Crystal, Space group, Functional, Remark, ΔH_mix relative to CMo2 (P-3m1) and CNb2 (P-3m1) [meV per atom]
C4Nb7Mo, P3m1, vdW-DF-cx, doubtful: it includes the strain energy of another functional's geometry, -9.824